Simulation summary

r²SCAN predicts that intermetallic ScPtCuAl (space group F-43m) has a Fermi-level DOS projected onto Sc 3d orbitals (per eV per Sc atom) of 0.68, a Fermi-level DOS projected onto Pt 5d orbitals (per eV per Pt atom) of 0.21, a Fermi-level DOS projected onto Cu 3d orbitals (per eV per Cu atom) of 0.15 and a Fermi-level DOS projected onto Al 3p orbitals (per eV per Al atom) of 0.42.
r2SCAN+rVV10 predicts that intermetallic Ir3AuBi8 (space group R-3) has a Fermi-level DOS projected onto Ir 5d orbitals (per eV per Ir atom) of 0.46, a Fermi-level DOS projected onto Au 5d orbitals (per eV per Au atom) of 0.052, a Fermi-level DOS projected onto Bi 6s orbitals (per eV per Bi atom) of 0.030 and a Fermi-level DOS projected onto Bi 6p orbitals (per eV per Bi atom) of 0.65.
r2SCAN+rVV10 gives AuGeTe3 (space group C2/m) a Fermi-level DOS projected onto Au 5d orbitals (per eV per Au atom) of 0.16, a Fermi-level DOS projected onto Ge 4s orbitals (per eV per Ge atom) of 0.073, a Fermi-level DOS projected onto Ge 4p orbitals (per eV per Ge atom) of 0.076, a Fermi-level DOS projected onto Te 5s orbitals (per eV per Te atom) of 0.018 and a Fermi-level DOS projected onto Te 5p orbitals (per eV per Te atom) of 0.33.
r²SCAN gives yttrium nickel indium silicide (Y2Ni4InSi3) (space group P-4m2) a Fermi-level DOS projected onto Y 4d orbitals (per eV per Y atom) of 0.60, a Fermi-level DOS projected onto Ni 3d orbitals (per eV per Ni atom) of 0.54, a Fermi-level DOS projected onto In 5s orbitals (per eV per In atom) of 0.036, a Fermi-level DOS projected onto In 5p orbitals (per eV per In atom) of 0.29 and a Fermi-level DOS projected onto Si 3p orbitals (per eV per Si atom) of 0.34.
r²SCAN predicts that intermetallic AuPb2 (space group I4/mcm) has a Fermi-level DOS projected onto Au 5d orbitals (per eV per Au atom) of 0.073, a Fermi-level DOS projected onto Pb 6s orbitals (per eV per Pb atom) of 0.040 and a Fermi-level DOS projected onto Pb 6p orbitals (per eV per Pb atom) of 0.39.
r2SCAN+rVV10 predicts that actinium iridium bromide (Ac2IrBr) (space group R-3m) has a Fermi-level DOS projected onto Ac 6d orbitals (per eV per Ac atom) of 0.31, a Fermi-level DOS projected onto Ac 5f orbitals (per eV per Ac atom) of 0.049, a Fermi-level DOS projected onto Ir 5d orbitals (per eV per Ir atom) of 0.045 and a Fermi-level DOS projected onto Br 4p orbitals (per eV per Br atom) of 0.016.
r²SCAN gives intermetallic HfZr4Ru5 (space group P4/mmm) a Fermi-level DOS projected onto Hf 5d orbitals (per eV per Hf atom) of 0.19, a Fermi-level DOS projected onto Zr 4d orbitals (per eV per Zr atom) of 0.26 and a Fermi-level DOS projected onto Ru 4d orbitals (per eV per Ru atom) of 0.17.
r²SCAN gives Ba3Th2UN6 (space group C2/m) a Fermi-level DOS projected onto Ba 5d orbitals (per eV per Ba atom) of 0.54, a Fermi-level DOS projected onto Th 6d orbitals (per eV per Th atom) of 0.16, a Fermi-level DOS projected onto Th 5f orbitals (per eV per Th atom) of 0.040, a Fermi-level DOS projected onto U 6d orbitals (per eV per U atom) of 0.050, a Fermi-level DOS projected onto U 5f orbitals (per eV per U atom) of 0.27 and a Fermi-level DOS projected onto N 2p orbitals (per eV per N atom) of 0.019.